Simulation summary

an O vacancy in amorphous InGaZnO4 of low density (4.75 g/cm³), 168-atom sample no. 6, Fermi level at the conduction band minimum, against ½O2
functional: HSE06 (relaxed in HSE06)
remark: a learned potential made the glass; not checked against measurements
lowest formation energy plus long-range migration barrier (charge +2): 4.61 eV